Calculated properties

According to PBEsol+D3, Cd3Zn2HgO6 (C2/m) has a volume of 11.9 Å³ per atom.